Simulation summary

We ran r2SCAN+rVV10 on Ce substituting for Hf at the 180° domain wall on (010) in ferroelectric orthorhombic (Pca2_1) Hf0.5Zr0.5O2 (with the tetragonal pattern kept and the polar layers in register, cations ordered in planes that alternate along c, charge 0, defect at (0, 0, 0) of the non-polar parent's cell, one defect per 53 Å² of wall, wall moving with oxygen staying in its cation tetrahedron) (remark: not checked against measurements) and found that its ΔE‡ for motion of the undefected domain wall, same area of wall is 0.141 eV.
When polar orthorhombic (Pca21) ZrO2 with Al on 3.12% of the cation sites and H on 1.56% of the anion sites (stress-free, one quasi-random Zr31AlO63H cell, single domain, axis 1 the long one and 3 along the polarization as counted from fluorite) is calculated with r²SCAN (remark: not checked against measurements), the elastic stiffness coefficient c11 (Voigt notation) is 338 GPa, the elastic stiffness coefficient c22 (Voigt notation) is 378 GPa, the elastic stiffness coefficient c33 (Voigt notation) is 371 GPa, the elastic stiffness coefficient c23 (Voigt notation) is 124 GPa, the elastic stiffness coefficient c13 (Voigt notation) is 99 GPa and the elastic stiffness coefficient c12 (Voigt notation) is 129 GPa.
When gaseous Rh(EtCp)(C2H4)2 (name: (ethylcyclopentadienyl)bis(ethylene)rhodium) is calculated with binary-encounter-Bethe (BEB) theory on G0W0 levels//ωB97X-D3(BJ) (remark: not checked against measurements), the electron-impact ionization rate constant (Maxwellian EEDF, T_e = 2 eV) is 2e-15 m³/s, the electron-impact ionization rate constant (Maxwellian EEDF, T_e = 3 eV) is 1.2e-14 m³/s, the electron-impact ionization rate constant (Maxwellian EEDF, T_e = 5 eV) is 6.4e-14 m³/s and the electron-impact ionization rate constant (Maxwellian EEDF, T_e = 10 eV) is 2.9e-13 m³/s.
We ran HSE on Ga on Sn's site in rutile SnO2 [P42/mnm] (charge +1) and found that its d_Ga–O (2 nearest O) is 1.86 angstrom, its Ga–O stretching force constant for the 2 nearest O neighbors is 10.3 eV/Å², its separation between gallium and its 3rd closest neighbouring oxygen atom is 1.98 angstrom, its spring constant for stretching between gallium and the 3rd closest oxygen atom is 6.2 eV/Å², its d(Ga–O) for the 4th nearest O atom is 1.99 angstrom and its bond-stretching force constant k between Ga and its 4th closest O atom is 3.4 eV/Å².
We ran r²SCAN on Pbcn-phase HfO2 with Al substituting 12.5% of the cations, compensated by O vacancies at 3.12% of O sites (clamped to the polar phase's (001) plane at -2% biaxial strain, in its own lowest orientation, one quasi-random Hf28Al4O62 cell) (remark: not checked against measurements) and found that its computed E_g (counting any defect levels) is 4.7 eV.
When Ga-site Cu near the a-Al2O3/a-InGaZnO4 interface (0.5 Å into the amorphous InGaZnO4 from interface 2, at a site bonded to 5 O) is calculated with r²SCAN (remark: one site in one model; shallow levels aren't counted), the stable charge state at the VBM of amorphous InGaZnO4 is 0.00 e and the most stable charge state when E_F lies at the CBM of a-InGaZnO4 is -1 e.
We ran r²SCAN on a Ga atom (bonded to 4 O; 2.94 Å from the defect) at an O vacancy with one H 2.4 Å away (charge -1; as H on metal; the missing O was bonded to 2 Ga and 1 Zn; the metals nearest to the vacant site are Ga at 1.5 Å, Zn at 1.7 Å, Ga at 2.1 Å, Ga at 2.6 Å and Ga at 2.9 Å) in amorphous Ga-Zn oxide (Ga:Zn = 5:1) (remark: such values missed their lab check; a learned potential made the glass; metals trap two of the electrons) and found that its C_Q(⁷¹Ga) is -20.7 MHz and its quadrupolar asymmetry is 0.58.
When Co_1 on Ir(110) is calculated with transition-state theory on r2SCAN+rVV10 with PBEsol's prefactor (remark: this method missed its lab check on barriers; the slab's magnetism may be an artefact; the prefactor is assumed, and may be tenfold off), the exchange rate per path with a surface atom at 25 °C is 5.5e-08 s⁻¹, the exchange rate per path with a surface atom at 100 °C is 0.00048 s⁻¹, the exchange rate per path with a surface atom at 250 °C is 15 s⁻¹ and the exchange rate per path with a surface atom at 400 °C is 4400 s⁻¹.
We ran HSE06 ΔSCF on r2SCAN+rVV10 geometries on a Br atom (bonded to Ti, and to Al of the surface; Br-Ti 2.63 Å, Br-surface Al 2.41 Å) of intact adsorbed TiBr4 on clean α-Al2O3(0001) (coverage 0.73 per nm²) (remark: its lab check passed, but had no case like this; partly dissociated, with a bond stretched by over 18%) and found that its Br 3d5/2 binding energy (referenced to the vacuum level of the adsorbate-free surface, calibrated to one measured line) is 74.97 eV.
When a kink in the B step (close-packed, with a triangular microfacet) on the (111) surface of Pt [Fm-3m] (unreconstructed, from the vicinal (17 19 9) surface with kinks 12.5 Å apart and terraces 8.0 Å wide) is calculated with GGA-PBEsol (remark: the same calculation in r2SCAN+rVV10 missed its lab check; not converged with the slab's thickness or the k-mesh), the kink formation energy E_k is 312 meV, the inverse linear density of thermal kinks estimated at 25 °C with no kink–kink interaction is 26000 nm, the inverse linear density of thermal kinks estimated at 200 °C with no kink–kink interaction is 290 nm and the inverse linear density of thermal kinks estimated at 400 °C with no kink–kink interaction is 30 nm.
We ran r²SCAN on an O atom (bonded to 3 Ga and 1 Zn; to 2 Ga and 1 Zn without the defect; 3.96 Å from the defect) at interstitial H (charge +1; as a hydroxyl; nearest metals Zn at 2.4 Å, Ga at 2.4 Å, Ga at 2.6 Å, Zn at 2.6 Å and Ga at 2.8 Å) in amorphous GaZnO_x (Ga/Zn = 2/1) (remark: such values missed their lab check; a learned potential made the glass; includes a lasting rearrangement of the glass) and found that its ¹⁷O quadrupole coupling C_Q (eQV_zz/h) is -2.60 MHz and its quadrupolar asymmetry is 0.78.
We ran r2SCAN on r2SCAN+rVV10 geometries on a free-standing (-111) film of 6 cation layers cut from monoclinic (P21/c) ZrO2 (with 2 H2O taken up on each face, doped with 1 La for Zr and 1 interstitial H per 44 Å² cell, dopants in the outermost cation layer) (remark: the same calculation in r2SCAN+rVV10 missed its lab check) and found that its ΔE_seg referenced to the film's central layers (negative if exothermic) is -1.511 eV per La.
When the product complex of the gas-phase ligand exchange Co(Me-amd)2 + Zn(C2H5)2 → Co(Me-amd)(C2H5) + Zn(Me-amd)(C2H5) (quartet; Me-amd: N,N'-dimethylacetamidinate) is calculated with ωB97X-D3(BJ), the Co–N distance (bond broken in the reaction) is 2.05 angstrom, the MBO(Co–N) for the bond broken during the reaction is 0.38, the Zn–C distance (bond broken in the reaction) is 4.66 angstrom, the MBO(Zn–C) for the bond broken during the reaction is 0.00, the distance between the Co and C atoms that become bonded in the reaction is 2.00 angstrom and the cobalt-carbon bond order from Mayer analysis for the bond that the reaction forms is 1.02.
We ran PBE0-D3(BJ)/SMD//B3LYP-D4 on the aqueous cleavage of the In-As bond of In(OH)2(H2O)-AsH2 (a cluster model of InAs) by HF (1 further explicit water, etchant at 1 mol/L, a path on which the metal first binds the new group) (remark: this method missed its lab check; the metal has fewer neighbors than in many solids, so may react far more easily than its film; the metal may hold too few waters; ωB97M-V's barriers on metals are below measured ones) and found that its Δ‡G at 25 °C (greatest increase from the reactants or any preceding local minimum) is 93.0 kJ/mol and its log₁₀(k_TST/s⁻¹) per bond (25 °C, [etchant] = 1 M) is -3.5.
When a Ga vacancy complexed with substitutional N on the P site in gallium(III) phosphide (charge -1, spin 1, about C3v symmetry, nucleus: P with 4 Ga at 2.36 to 2.39 Å, 3.93 Å from the atom with the most spin, mean of 6 alike) is calculated with DD-PBE0 on HSE06 geometries, the N↑ − N↓ in the atom's Voronoi cell is 0.040 electrons.
When a H interstitial defect complexed with substitutional Ca on the Ga site in gallium(III) nitride (charge +1, spin 1/2, about C1 symmetry, nucleus: Ga with 4 N at 1.91 to 1.98 Å, 1.98 Å from the atom with the most spin) is calculated with DD-PBE0 on HSE06 geometries (remark: the isotropic part lacks core polarization), the isotropic hyperfine parameter a(⁶⁹Ga) is -83.1 MHz and the ⁶⁹Ga anisotropic hyperfine parameter b (A∥ = a + 2b) is 1.94 MHz.
We ran r²SCAN on polar orthorhombic (Pca21) HfO2 with Sc on 12.5% of the cation sites and W on 6.25% of the cation sites (stress-free, one quasi-random Hf26Sc4W2O64 cell, uniform polarization reversal with the polar and spacer layers swapping roles) (remark: not checked against measurements) and found that its energy of the polarization-reversed state with respect to the starting state, for a fixed dopant arrangement is -3.1 meV per formula unit and its P_s = ΔP/2 along the c axis is 47.1 μC cm⁻².
When a single Fe atom adsorbed on a suspended 2H-MoTe2 monolayer is calculated with HSE (remark: the defect holds the carrier little better than the perfect sheet does; the same atoms are lower as another defect; a charge is only barely stable; such values missed their lab check), the acceptor ionization energy (0/−) is 1.47 eV, the trap depth E_c − E_t (0/−) is 0.10 eV and the ε(0/-1) vs. vacuum is -3.75 eV.
When a Zn interstitial defect in c-boron nitride (neutral, 1e20 defects/cm³) is calculated with PBEsol (partly with r2SCAN force constants) + T-matrix and Boltzmann transport (remark: the same calculation in r2SCAN missed its lab check; from a small supercell, whose images affect the defect strongly), the κ_L (300 K, boundary MFP 20 nm) is 48.8 W/(m K), the κ_L (300 K, boundary MFP 100 nm) is 97.6 W/(m K) and the κ_L (300 K, boundary MFP 1000 nm) is 141 W/(m K).
We ran GGA-PBEsol on substitutional Ir in carbon [Fd-3m, #227] (charge -1) (remark: from a small supercell, whose images affect the defect strongly; the force constants are rough) and found that its bond-stretching force constant k between Ir and its nearest C neighbor is 37.9 eV/Å² and its radial force constant k_r between Ir and each of the 2nd to 4th closest neighbouring C atoms is 31.5 eV/Å².
We ran GGA-PBEsol on the band of the symmetric Si-O stretch of O bonded to two Si (mixed with the Si-C stretch of CH2 bonded to C and Si; the lower in wavenumber of 2 such; one mode per cell) at the reacting site after the step O-H* + O-Si(nPr)Cl2* → (O)2Si(nPr)Cl* + HCl (earlier: Si(nPr)Cl3 binds at O-H and loses Cl as HCl) on amorphous SiO2 surface carrying 4.1 × 10¹⁴ OH/cm² (1.5 nm² cell) (remark: not checked against measurements; one small patch, and a learned potential made the glass; the product may have lower forms; less sure, as it couples to atoms that were held; rough, from few k-points) and found that its in-plane IR intensity per cell (x + y) is 74 km/mol.
We ran r2SCAN+rVV10//rev-vdW-DF2 on the reaction (Cp)* → CHCHCHCHCH* on Al-terminated Ni2Al3(10-11) (remark: not checked against measurements) and found that its reaction energy with each species adsorbed separately is 0.08 eV.
When C on Si's site in β-Si3N4 [P63/m] (net spin 0 μB at charge 0 and 1 μB at charge -1) is calculated with r²SCAN (remark: one charge is never the lowest (negative U); from an extrapolated curve; such values missed their lab check), the energy released on relaxing charge state -1 from the equilibrium geometry of charge state 0 to its own is 1.94 eV and the Huang–Rhys S of the final charge state -1 after a vertical transition at the geometry of charge state 0 is 43.
When V_O near an interface of ZrO2/SiO2/Si(001) (1.8 Å into the amorphous ZrO2 from interface 3, the second interface of SiO2 with ZrO2, at a site bonded to 3 Zr) is calculated with r²SCAN (remark: one site in one model; one charge is only metastable; the glass itself may hold the carrier; the same calculation in HSE06 missed its lab check), the +1/0 CTL with respect to the VBM of Si is 1.03 eV.
We ran r2SCAN+rVV10 on O-substituted wurtzite Al0.75Sc0.25N (anion-site fraction 6.25%) with compensating cation vacancies (cation-site fraction 2.08%) ((0001) film at +3% biaxial strain, one quasi-random Al35Sc12N45O3 cell) and found that its average Bader charge of Al is 2.50 e and its average Bader charge of N is -2.35 e.
When Zr-substituted Hf site at the (011) twin boundary of monoclinic-phase HfO2 (substituting on the most open Hf site, charge 0, one solute atom per 1.13 nm²) is calculated with r²SCAN (remark: not checked against measurements), the segregation energy E_seg (zero: solute substituting in bulk HfO2, negative: bound) is -0.06 eV.
When an O atom (bonded to 2 In and 1 Ga; 3.01 Å from the defect) at interstitial H (charge -1; as H on metal; nearest metals In at 1.9 Å, In at 1.9 Å, Ga at 2.6 Å, In at 3.2 Å and Ga at 3.3 Å) in amorphous In-Ga oxide (In:Ga = 2:1) is calculated with r²SCAN (remark: such values missed their lab check; a learned potential made the glass; usually not the lowest form at this charge; includes a lasting rearrangement of the glass), the ¹⁷O quadrupole coupling C_Q (eQV_zz/h) is 5.31 MHz and the quadrupolar asymmetry is 0.11.
When a Ga atom (bonded to 4 O; 2.67 Å from the defect) at interstitial H (charge -1; as a hydroxyl; nearest metals Ga at 2.4 Å, Ga at 2.6 Å, Ga at 2.7 Å, Ga at 2.7 Å and Ga at 2.8 Å) in amorphous InGaO_x (In/Ga = 1/5) is calculated with LAK on r2SCAN geometries (remark: such values missed their lab check; a learned potential made the glass; metals trap two of the electrons, and in HSE06 such forms are almost never as stable as charge +1), the C_Q(⁷¹Ga) is -20.8 MHz.
When a Si dangling bond (backed by two Si and one O) with P in place of the Si near the interface of SiO2 on Si0.75Ge0.25(001) strained to Si (0.8 Å into the Si0.75Ge0.25 from interface 2) is calculated with r²SCAN (remark: one site in one model; not checked against measurements), the passivation reaction energy (negative if exothermic) exchanging atoms with black P and Si (Fermi level at mid-gap of Si0.75Ge0.25) is -0.20 eV.
When gaseous SnMeI2 (name: diiodo(methyl)tin) is calculated with binary-encounter-Bethe (BEB) theory on G0W0 levels//ωB97X-D3(BJ) (remark: not checked against measurements), the total electron impact ionisation cross-section at 70 eV is 18.6 Å², the total electron impact ionisation cross-section at 100 eV is 16.9 Å², the total electron impact ionisation cross-section at 200 eV is 12.2 Å², the total electron impact ionisation cross-section at 500 eV is 6.66 Å² and the total electron impact ionisation cross-section at 1000 eV is 3.91 Å².
When Au on 1L 1T-HfS2 (one adsorbed atom) is calculated with transition-state theory on HSE06//r2SCAN+rVV10 with r2SCAN+rVV10's prefactor (remark: the same calculation in r2SCAN+rVV10 missed its lab check on barriers; the program warned about an electronic state; may depend on the cell and k-mesh; only a scale, as the barrier is under 3 kT), the surface-diffusion hop rate per path, lowest-barrier direction, 25 °C is 8.9e+11 s⁻¹, the surface-diffusion hop rate per path, lowest-barrier direction, 100 °C is 1.2e+12 s⁻¹, the surface-diffusion hop rate per path, lowest-barrier direction, 250 °C is 1.6e+12 s⁻¹ and the surface-diffusion hop rate per path, lowest-barrier direction, 400 °C is 1.9e+12 s⁻¹.
When CHOH(ads) → COH(ads) + H(ads) on Al/Cu-terminated θ-CuAl2(101) is calculated with RPBE//rev-vdW-DF2, the E_a from the adsorbed reactant is 1.11 eV.